formula; space group; system; theory; remark; result
vysotskite (PdS); -; Cr-for-Pd substitution (Cr_Pd) (site 2 of 3), 1 in 16; MS1; -; "cell spin magnetic moment 4.001 μB; largest local spin magnetic moment μ_spin 3.593 μB"
ScPt₁₂Sn₃; P4/mmm; neutral missing Pt atom (v_Pt) (site 5 of 5), 32-atom cell, from the pure elements; DFT-LDA; doubtful: it includes the strain energy of another functional's geometry; E_form 0.92 eV
Pb₂ZnO₂Cl₂; C2/m; two-dimensional structure, 2 layers; rev-vdW-DF2; -; E_vac − E_VBM 5.84 eV
CaAu₇; Fm-3m; -; r2SCAN meta-GGA; -; DOS within ~0.4 eV of EF 0.325 states/eV per atom
Cs₃RbPd₂Se₄; Cm; -; DFT (PBEsol); -; calculated VBM–CBM gap 0.80 eV
Sc₂Rh₃Ga; P-3m1; -; DFT (PBEsol); -; lowest zone-center optical phonon frequency (negative if imaginary) 81.15 cm-1
Hf₂SnS₆; P-31m; two-dimensional structure, 2 layers; HSE06+D3; -; cleavage energy Ecl 0.23 J m⁻²
L12 TiAl₃; -; Bi-for-Ti substitution (Bi_Ti), 1 in 8; HSE06 hybrid DFT; -; energy of substitution 4.54 eV